compound & symmetry & system & theory & remark & result \\
\hline
amorphous SiO2 slab terminated by 4.1 F per nm² & - & RuO4 adsorbed, lateral cell area: 1.45 nm² & transition-state theory on rev-vdW-DF2//r2SCAN+rVV10 & not checked against measurements; one patch of a glass that a learned potential made; the slab has a lower form & Arrhenius Ea for molecular desorption at 250 °C 0.28 eV; log10 of the first-order rate constant for molecular desorption in s⁻¹ at 150 °C 11.7; log10 of the first-order rate constant for molecular desorption in s⁻¹ at 250 °C 12.4; log10 of the first-order rate constant for molecular desorption in s⁻¹ at 350 °C 12.8; log10 of the first-order rate constant for molecular desorption in s⁻¹ at 450 °C 13.1 \\
the reaction CH3OH* → CH3O* + H* on Mo(110) precovered with 6.2 Br per nm² & - & 1.12 nm² cell & harmonic transition-state theory on optB88-vdW//rev-vdW-DF2 & the same calculation in rev-vdW-DF2 missed its lab check on clean surfaces' barriers & log10 kf(200 °C) in s⁻¹ 10.0; log10 kf(300 °C) in s⁻¹ 10.6; log10 kf(400 °C) in s⁻¹ 11.0; log10 of the reverse rate coefficient in s⁻¹ per surface site at 300 °C, for unit coverages of the reacting species -1.3 \\
amorphous indium zinc oxide (In:Zn = 5:1 in atomic ratio) with interstitial oxygen & - & site that at defect charge 0 hosts a peroxo group, with two O–In bonds of 2.12 and 2.19 Å from one O and two of 2.18 and 2.42 Å from the other & DD-PBE0 & a learned potential made the glass; not checked against measurements, and a related check on crystals missed; a single hole may be bound too weakly; one site in one model & (0/-) CTL below the CBM -0.01 eV; (-/2-) CTL below the CBM 1.03 eV; (0/-) CTL above the VBM 2.62 eV; (-/2-) CTL above the VBM 1.57 eV \\
amorphous phase of In-Ga-Zn-O with 1:3:6 cation stoichiometry & - & O atom (bonded to 1 Ga and 2 Zn at 1.86 to 1.99 Å), pristine structure from quench run 2 & HSE06 on r2SCAN geometries & such values missed their lab check; a learned potential made the glass & C_Q (e²qQ/h) of ¹⁷O 4.37 MHz \\
Al-doped tetragonal HfO2 (P42/nmc, 6.25% cation substitution, 1.56% of O sites vacant for charge compensation) with dopants sequentially filling adjacent cation planes perpendicular to the b axis of the polar phase & - & unstrained Hf30Al2O63 supercell & LDA & the same calculation in r2SCAN+rVV10 missed its lab check & energy relative to the polar orthorhombic Pca2_1 phase 9.5 meV per formula unit \\
gas-phase reaction InH2(NiPr2) → InH2(NHiPr) + propene & - & - & ωB97M(2)//PBE0-D3(BJ) & not checked against measurements & HTS − H_reactants at 298 K, single step 267.1 kJ/mol \\
PdSi & Pnma & Si vacancy (VSi) & RPBE + transition-state theory with r2SCAN vibrations & the same calculation in r2SCAN missed its lab check on diffusion in compounds & log10(D_defect,c / cm² s⁻¹) at 300 °C -10.1 \\
clean (10-10)-oriented AlN surface & - & surface N atom (bonded to 2 Al, and to C of the adsorbate; 0.1 Å above the adsorbate-free surface's top heavy atom) beside reacted CF2 (split into CF (on Al and N) and F (on Al)), areal coverage of 1.08 per square nanometer & PBEsol ΔSCF on r2SCAN+rVV10 geometries & its lab check passed, but had no case like this; other products may be lower & EB(N 1s) (adsorbate-free surface E_vac = 0, calibrated to one experimental line) 402.78 eV; N 1s core-level shift with respect to the substrate line 1.43 eV \\
bare monoclinic HfO2(-111) slab & - & one impact of a neutral 35 eV Ar atom, perpendicular impact on a slab at 0 K, lateral offsets of 0.80 Å from O lying 1.2 Å below the uppermost host atom and 1.59 Å from Hf lying 1.2 Å below it, depth negative above that atom & r2SCAN molecular dynamics & one trajectory, not a mean & projectile depth at 40.1 fs 0.83 Å; projectile depth at 79.4 fs 1.05 Å; projectile depth at 119.8 fs 0.04 Å; projectile depth at 175.9 fs -1.83 Å; projectile depth at 211.9 fs -3.06 Å \\
gas-phase formation of SiH3SiHCl2 and SiH4 from SiH2Cl2 and Si2H6 by silylation & - & - & transition-state theory with Eckart tunneling on PW6B95-D3(BJ)//ωB97X-D3(BJ) & not checked against measurements & log10 of the bimolecular rate constant in cm³/(molecule·s) at 100 °C (high-pressure limit) -47.2; log10 of the bimolecular rate constant in cm³/(molecule·s) at 200 °C (high-pressure limit) -40.3; log10 of the bimolecular rate constant in cm³/(molecule·s) at 300 °C (high-pressure limit) -35.8; log10 of the bimolecular rate constant in cm³/(molecule·s) at 400 °C (high-pressure limit) -32.6 \\
amorphous InGaZnO4 & - & In atom (with a share of the trapped electrons; neighbours O at 2.21, 2.25, 2.26 and 2.28 Å; nearest metal In at 2.83 Å; 1.59 Å from the defect) at an O vacancy holding one H (charge -1; as H on metal; the missing O was bonded to 3 In and 1 Ga; nearest metals In at 1.6 Å, In at 1.8 Å, In at 2.2 Å, Zn at 3.5 Å and Ga at 3.6 Å) & r²SCAN & a learned potential made the glass; metals trap two of the electrons, and in HSE06 such forms are almost never as stable as charge +1 & change in s-orbital occupation in the atomic sphere relative to the same atom in the defect-free structure 0.20 \\
layered hexagonal (held flat) Zn0.67Mg0.33O with Ga on 12.5% of the cation sites and compensating vacancies on 6.25% of the cation sites & - & stress-free, one quasi-random Zn23Mg16Ga6O48 cell & r2SCAN+rVV10 & - & effective coordination number around Zn 4.6; mean bond length of zinc atoms 2.032 Å; effective coordination number around Mg 4.7; mean bond length of magnesium atoms 2.018 Å; effective coordination number around Ga 4.5; mean bond length of gallium atoms 1.913 Å \\
amorphous Al2O3 with 7.2 OH/nm² & - & H2 adsorbed on a full inhibitor layer of hexamethyldisilazane (bound by SiMe3(NHSiMe3) + H* → SiC3H9* + SiC3H11N; 2.7 per nm²), cell footprint 1.11 nm², gas pressure set to 10 Pa & transition-state theory on rev-vdW-DF2//r2SCAN+rVV10 & r2SCAN+rVV10 missed its lab check on layers' densities and losses; one patch of a glass that a learned potential made; the slab has a lower form & log10 of the equilibrium fractional coverage of the molecular (non-dissociated) precursor state at 250 °C, ignoring its reactions -8.2 \\
bare Cu(111) & - & reaction Ru(EtCp)2 → C14H17Ru* + H* (by C-H scission; Ru(EtCp)2 = bis(ethylcyclopentadienyl)ruthenium) at a full inhibitor layer of ethanol (bound by EtOH → C2H5O* + ½ H2; 4.7 per nm²), less one molecule per cell,, 1.48 nm² cell, gas at 10 Pa & transition-state theory on optB88-vdW//r2SCAN+rVV10 & not checked against measurements; an unconfirmed saddle; the inhibitors move aside, over an unknown barrier; with estimated vibrations & Arrhenius activation energy Ea with the adsorbed state as initial state, T = 250 °C 1.42 eV; log10 of the rate constant from the adsorbed state in s⁻¹ at 250 °C 0.2; log10 of the back-reaction rate constant in s⁻¹ at 250 °C 4.2; log10 of the reaction probability per surface collision at 250 °C -10.1 \\
Zn and Hf co-doped wurtzite GaN (8.33% and 8.33% of cation sites, respectively) & - & zero pressure, one Ga40Zn4Hf4N48 SQS & r²SCAN & not checked against measurements & open-circuit longitudinal sound velocity along the c axis 7.25 km s⁻¹ \\
freestanding Hf0.5Zr0.5O2 membrane with (010) faces and 6 cation layers, derived from the monoclinic P21/c polymorph & - & ordered in alternate Hf and Zr planes, surface peroxide formed by adding 1 O per face to a 27 Å² cell & r2SCAN+rVV10 & not checked against measurements & average net cation charge from Bader analysis in cation layer 1 from the surface, mean of both surfaces 2.62 e; average net cation charge from Bader analysis in cation layer 2 from the surface, mean of both surfaces 2.66 e; average net cation charge from Bader analysis in cation layer 3 from the surface, mean of both surfaces 2.66 e \\
Si-rich hydrogenated amorphous silicon nitride (a-SiN:H, 13 at.% H, Si52N56H16 supercell) & - & reaction Si-Si + H2O → Si-OH + H-Si of one molecule with one Si-Si bond, one typical site, d(Si–Si) = 2.58 Å, attacked Si bound to 3 N + 1 Si, leaving Si to 3 N + 1 Si, ∠(attacked–leaving–neighbor) = 100°, 117°, 123° & r2SCAN+rVV10 & the glass is a bond-switching model; other bonds change too; the highest of 2 saddles & zero-point vibrational energy (ZPVE) correction to the saddle-point energy relative to the free molecule and the gas-free glass -0.04 eV \\
gaseous PO2Br & - & name: bromodioxophosphorus & r2SCAN-D4//ωB97X-D3(BJ) & not checked against measurements & vertical ionization energy 11.44 eV; adiabatic ionisation potential (AIP) 11.42 eV; electron affinity (vertical) 0.86 eV; EA (adiabatic) 2.38 eV; E(neutral) − E(anion) at the anion's equilibrium geometry 3.49 eV \\
gaseous TiCp(OMe) & - & name: (cyclopentadienyl)(methoxo)titanium & B2GP-PLYP-D3(BJ)//ωB97X-D3(BJ) & the singlet is spin-contaminated, so the true gap is probably about twice this & ΔE_elec(singlet − triplet) 0.35 eV \\
RuAl & Pm-3m & substitutional B (B_Ru) in the off-centre configuration & RPBE + defect scattering theory & not checked against measurements & Δρ0/c in the dilute limit 9.66 μΩ cm per at.% \\
single Ru adatom on uncoated TaC(100) & - & not reacted with the substrate & RPBE & the same calculation in r2SCAN+rVV10 missed its lab check & energy released on adsorbing a free atom from vacuum (positive if exothermic) 4.22 eV \\
one added water molecule (whole or as two hydroxyls) in amorphous In-Zn oxide (In:Zn = 1:2) & - & at a site beside a void where it rests at charge 0 as two hydroxyls, with O bonded to Zn at 1.96 Å, Zn at 1.99 Å, In at 2.21 Å, and O bonded to Zn at 1.95 Å, Zn at 2.11 Å & r²SCAN & a learned potential made the glass; not checked against measurements, and a related check on crystals missed; one site in one model & energy change on splitting the molecule into two hydroxyl groups -0.13 eV \\
cubic Laves phase HfNi2 & - & r2SCAN-relaxed structure & HSE06 + Boltzmann transport with a constant relaxation time & the same calculation in r2SCAN missed its lab check on Hall coefficients for a constant mean free path; the mean Hall coefficient's sign depends on the scattering that is assumed & ordinary low-field Hall coefficient RH at 295 K (negative for electrons) 6.12 ×10⁻¹⁰ m³/C \\
fluorine adatom on free-standing monolayer hexagonal BN & - & - & dielectric-dependent range-separated hybrid r2SCAN & the conduction band edge is a weakly bound state; such values missed their lab check & (0/-) CTL below the CBM 5.17 eV \\
amorphous phase of In-Ga-Zn-O with 4:2:3 cation stoichiometry & - & In atom (bonded to 6 O at 2.02 to 2.39 Å), pristine structure from quench run 4 & r²SCAN & such values missed their lab check, which had only other elements; a learned potential made the glass & C_Q (e²qQ/h) of ¹¹⁵In 199 MHz; electric field gradient asymmetry parameter 0.51 \\
Os & P6_3/mmc & freestanding nanowire (growth direction [2-1-10], diameter 1.53 nm), 36 atoms per unit cell, T = 300 K, transport along the wire axis & r²SCAN & not checked against measurements & G_ball 33.7 G₀; ballistic Landauer conductance per cross-sectional area G/A 1.42 ×10¹⁵ S/m²; conductance per unit cross section relative to bulk in the ballistic limit 1.21; ratio of electrical conductivity to that of the bulk for a common constant relaxation time 0.824 \\
CoAl & Pm-3m & freestanding 0.8 nm (110) film, slab of 4 atomic layers, ordered O adlayer (8.9 atoms/nm²) on the top surface, 300 K, transport along [1-10] & GGA-PBEsol & not checked against measurements & ballistic conductance divided by width (Gb/W) 3.79 G₀/nm; ballistic Landauer conductance per cross-sectional area G/A 0.368 ×10¹⁵ S/m²; conductance per unit cross section relative to bulk in the ballistic limit 0.843; ratio of electrical conductivity to that of the bulk for a common constant relaxation time 0.324; ballistic conductance normalised by that of the bare film for the same transport direction 0.657 \\
the gas-phase ion-pair formation e⁻ + InHEt → InEt⁺ + H⁻ + e⁻ & - & - & B2GP-PLYP-D3(BJ)//ωB97X-D3(BJ) & not checked against measurements & thermochemical onset at 0 K 7.67 eV \\
reaction Ni(dmap)2* → Ni(CH3N(CH3)CHCH(CH3)O)(dmap)* + H* on Ni/Si-terminated NiSi(111) & - & dmap: 1-dimethylamino-2-propoxide & RPBE//rev-vdW-DF2 & this method puts whole depositions too far uphill & energy of reaction with all species adsorbed separately -1.77 eV \\
non-crystalline Hf2Si2O5N2 & - & reaction Si-O + HF → Si-F + H-O of one molecule with one Si-O bond, 3 typical bonds, averaged & PBE0-D3(BJ) on r2SCAN+rVV10 geometries & the same calculation in r2SCAN+rVV10 missed its lab check on reaction energies; a learned potential made the glass; the search is unsure in glasses with a metal; many such bonds gave no path; at some sites the attacked bond doesn't fully break & ΔEr with respect to the isolated gas molecule and the empty glass host (exothermic if < 0) -0.06 eV \\
amorphous indium zinc oxide (In:Zn = 2:1 in atomic ratio) with interstitial oxygen & - & at a site where it rests at charge 0 as a peroxide ion, with O bonded to In at 2.18 Å, In at 2.28 Å, In at 2.38 Å, In at 2.59 Å, and O bonded to In at 2.23 Å, In at 2.33 Å, In at 2.49 Å, Fermi level at the conduction band minimum, against ½O2 & r²SCAN & a learned potential made the glass; not checked against measurements, and a related check on crystals missed; a single hole may be bound too weakly; one site in one model; a lower form of another sort isn't counted & defect formation energy, q = -1 0.48 eV \\
encounter complex for gas-phase conversion of RuF5 and BH3 into RuHF4 and BH2F by ligand exchange & - & spin-3/2 state & r2SCAN-D4//ωB97X-D3(BJ) & not checked against measurements & ΔH(298 K) relative to separated reactants -28.6 kJ/mol \\